DFT results

At the DFT-HSE06 level, a defect pair of an Y-for-Hf substitution and a S-for-O substitution in monoclinic HfO2 (remark: the host may rearrange around S_O–Y_Hf(+5); S_O–Y_Hf(+5) may not be converged; a level of S_O–Y_Hf may be missing) shows a total magnetization for charge state q = +5 of 0 μB.
At the r²SCAN+rVV10 with HSE06 band edges level, a C-for-O substitution in α-V2O5 (Wyckoff site 2a, x = 0.25, y = 0.25, z = 0.01) (remark: further charges may be stable) shows a (+4/+3) charge transition level above the VBM of 1.65 eV and a (+4/+3) charge transition level below the CBM of 1.61 eV.
According to r²SCAN+rVV10 with HSE06 band edges, a S vacancy defect in Sb2SeS2 (R-3m) (at the allowed chemical potentials that minimize its formation energy) (remark: further charges may be stable) has a defect formation energy at mid-gap of -0.34 eV.
According to DFT-r2SCAN, a (0 0 1)-oriented CoRu surface (Pmma) (Co termination above Ru) has a vacuum work function of 4.84 eV.